Simulation summary

## B6N2P2SbAs in P1
r2SCAN-L results
effective mass of electrons: 0.46 m0

## CsRbK2I4 in P2/m, monoclinic
PBEsol results
effective mass of electrons: 0.33 m0

## K2NaH2F in Cm, monoclinic
r2SCAN+D3(BJ) results
effective mass of electrons: 0.62 m0

## SrTaNO2 in P4mm, tetragonal
LDA results
effective mass of electrons: 0.42 m0